According to DFT (r2SCAN), an O atom (bonded to 2 In and 2 Zn; 3.00 Å from the defect) at an O vacancy holding one H (charge -1; as H on metal; the missing O was bonded to 1 In, 1 Ga and 1 Zn; nearest metals In at 1.5 Å, Ga at 1.7 Å, Zn at 1.9 Å, Zn at 3.4 Å and Zn at 3.4 Å) in low-density non-crystalline InGaZnO4 (mass density 5.24 g/cm³) (remark: such values missed their lab check; a learned potential made the glass; metals trap two of the electrons, and in HSE06 such forms are almost never as stable as charge +1; the sign means little, as η is near 1) has a quadrupole coupling C_Q of ¹⁷O of 4.03 MHz and a field-gradient asymmetry η of 0.90.